First-principles data

| crystal | space group | case | method | remark | result |
|---|---|---|---|---|---|
| monoclinic hafnium oxide | P21/c, no. 14 | Al_Hf–Cu_i pair, charge state +2 | r²SCAN | - | QTAIM charge of a single O atom 3.7 Å away from the defect centre -1.36 e; QTAIM charge of a single Hf atom 3.9 Å away from the defect centre 2.62 e; QTAIM charge of a single Hf atom 4.3 Å away from the defect centre 2.67 e; QTAIM charge of a single O atom 5.5 Å away from the defect centre -1.34 e |
| monoclinic zirconia | - | Nb_Zr–O_i pair, charge -1, atom: O with 1 Nb at 2.01 Å, 2 Zr at 2.18 to 2.25 Å and 5 O at 2.30 to 2.59 Å, part of the defect | r²SCAN | - | ground-state q_Bader(O) -1.21 e |
| α-cristobalite SiO2(101) with 4.9 single silanols per nm² | - | O atom (in a molecule with no bond to the surface; bonded to C and Sb; accepting an H bond from O; one of 3 alike) of intact adsorbed Sb(OEt)3, coverage 0.61 per nm² | r2SCAN on r2SCAN+rVV10 geometries | less sure, as electrons probably drifted into a level that the hole pulls down | Bader charge of O with the core hole (hole charge included) -0.71 e; Bader electrons gained by the adsorbate upon core-hole creation (overestimates the charge transfer) 0.10 |
| α-alumina | - | La_Al–O_i pair, charge state -2 | r²SCAN | - | QTAIM charge of a single O atom 4.0 Å away from the defect centre -1.66 e; QTAIM charge of a single O atom 4.3 Å away from the defect centre -1.58 e; QTAIM charge of a single Al atom 4.5 Å away from the defect centre 2.50 e; QTAIM charge of a single O atom 5.0 Å away from the defect centre -1.58 e; QTAIM charge of a single O atom 5.5 Å away from the defect centre -1.67 e |
| bixbyite-phase Y2O3(111) after hydroxylation, with 3.1 OH/nm² in bridging positions | - | surface O atom (bonded to 3 Y, and to Zn of the adsorbate; 0.4 Å below the adsorbate-free surface's top heavy atom) beside the adsorbed product of the step O-H* + ZnEt2 → O-ZnEt* + C2H6, adsorbate coverage of 0.52 per nm² | r2SCAN on r2SCAN+rVV10 geometries | the product may have lower forms | ground-state partial charge on O from Bader analysis -1.43 e; Bader charge of O with the core hole (hole charge included) -0.86 e |